Calculated properties

formula  symmetry  method  permittivity at 633 nm (ε1)  permittivity at 633 nm (ε2)
Sn₆PTe₃S₂  C2/m, monoclinic  r²SCAN+rVV10  -2.9  52
ordered CaMg₁.₅Zn₀.₅  P6₃/mmc, hexagonal  r²SCAN  -17  10
Hf₄PSe₅  C2/m, monoclinic  r²SCAN  9.8  17
ZrPt₅Al  P4/mmm, tetragonal  r²SCAN  23  41
La₃Zn₂Ga₄  C2/m, monoclinic  r²SCAN  4.8  16
Hf₂ZrSb  Cmcm, orthorhombic  r²SCAN  -1.5  25
MoNi₄Pt₃  I4/mmm, tetragonal  r²SCAN  -15  33
Ir₄InSb₁₂  Im-3, cubic  r²SCAN  26  17